gaseous GeEt3Cl, name: chlorotriethylgermane / ωB97X-D3(BJ) / Hirshfeld charge of the germanium atom: 0.41 e / net charge on each ethyl moiety from Hirshfeld population analysis: -0.06 e / Hirshfeld charge of the chlorine atom: -0.22 e
gaseous GeH3Ph⁺, doublet, cation of: phenylgermane / ωB97X-D3(BJ) / Hirshfeld charge of the germanium atom: 0.37 e / Hirshfeld partial charge of each terminal H ligand at the Ge center: -0.02 e / Hirshfeld charge on the phenyl ligand: 0.70 e / Hirshfeld spin population ρ_spin(Ge): 0.02 / Hirshfeld spin population ρ_spin of each single-atom H substituent on the central Ge: 0.02 / Hirshfeld spin population on the phenyl ligand: 0.94
gaseous GeS2⁻, doublet, anion of: germanium disulfide / ωB97X-D3(BJ) / Hirshfeld charge of the germanium atom: 0.04 e / Hirshfeld partial charge on each sulfur atom: -0.52 e / Hirshfeld spin population ρ_spin(Ge): 0.48 / Hirshfeld spin density on each sulfur atom: 0.26
gaseous GeH3(tBu)⁺, doublet, cation of: (tert-butyl)germane / ωB97X-D3(BJ) / Hirshfeld charge of the germanium atom: 0.49 e / Hirshfeld partial charge of each terminal H ligand at the Ge center: 0.00 e / q_Hirshfeld(tBu): 0.53 e / Hirshfeld spin population ρ_spin(Ge): 0.26 / Hirshfeld spin population ρ_spin of each single-atom H substituent on the central Ge: 0.02 / Hirshfeld spin population on the tert-butyl ligand: 0.68
gaseous GeMeF⁻, doublet, anion of: fluoro(methyl)germanium / ωB97X-D3(BJ) / Hirshfeld charge of the germanium atom: -0.31 e / Hirshfeld charge of the methyl ligand: -0.31 e / Hirshfeld charge of the fluorine atom: -0.38 e / Hirshfeld spin population ρ_spin(Ge): 0.86 / Hirshfeld spin population on the methyl ligand: 0.09 / Hirshfeld spin population ρ_spin(F): 0.05
gaseous GeCl2(PMe3)⁻, doublet, anion of: dichloro(trimethylphosphine)germanium / ωB97X-D3(BJ) / Hirshfeld charge of the germanium atom: -0.10 e / lowest Hirshfeld (stockholder) charge at any one chlorine centre: -0.53 e / maximum Cl partial atomic charge (Hirshfeld): -0.45 e / Hirshfeld charge on the trimethylphosphine ligand: 0.08 e / Hirshfeld spin population ρ_spin(Ge): 0.76 / lowest Hirshfeld spin population on a single Cl atom: 0.03
gaseous GeHEt2, name: diethylhydridogermanium / ωB97X-D3(BJ) / Hirshfeld charge of the germanium atom: 0.23 e / charge from Hirshfeld population analysis on the lone H bound to the central Ge: -0.08 e / net charge on each ethyl moiety from Hirshfeld population analysis: -0.07 e / Hirshfeld spin population ρ_spin(Ge): 0.76 / Hirshfeld spin population ρ_spin of the single-atom H substituent on the central Ge: 0.05 / Hirshfeld spin population on each ethyl ligand: 0.1
gaseous GeBr3I⁻, doublet, anion of: tribromoiodogermane / ωB97X-D3(BJ) / Hirshfeld charge of the germanium atom: 0.17 e / lowest Hirshfeld (stockholder) charge at any one bromine centre: -0.31 e / maximum Br partial atomic charge (Hirshfeld): -0.26 e / Hirshfeld charge of the iodine atom: -0.34 e / Hirshfeld spin population ρ_spin(Ge): 0.26 / lowest Hirshfeld spin population on a single Br atom: 0.09
gaseous Ge(O)H2⁻, doublet, anion of: dihydridooxogermanium / ωB97X-D3(BJ) / Hirshfeld charge of the germanium atom: -0.09 e / Hirshfeld charge of the oxygen atom: -0.61 e / Hirshfeld partial charge on each hydrogen atom: -0.15 e / Hirshfeld spin population ρ_spin(Ge): 0.59 / Hirshfeld spin population ρ_spin(O): 0.27 / Hirshfeld spin density on each hydrogen atom: 0.07